Computed values

rev-vdW-DF2//r2SCAN+rVV10 predicts that B2H6 adsorbed on Si0.5Ge0.5(100)-(2×1), with one Cl on each dimer atom (1.22 nm² cell) (remark: not checked against measurements; one random arrangement of the alloy) has a molecular ΔE_ads (negative for binding) of -0.18 eV. rev-vdW-DF2//r2SCAN+rVV10 gives the ligand transfer O* + Htfac → O-H* + tfac* (tfac = trifluoroacetylacetonate), which hands tfac to a top Si atom (originally bonded to 4 O) on amorphous SiO2 with 1.4 free OH per nm² (1.45 nm² cell) (remark: not checked against measurements; one patch of a glass that a learned potential made; the site is in a strained three-membered ring; the surface is metastable, as it has a lower form) an activation barrier relative to the adsorbed state of 0.75 eV, a relative energy of the transition state, with the separated reactants as zero of 0.22 eV and an overall activation energy, taken as the largest climb from any state to a later one of 0.75 eV.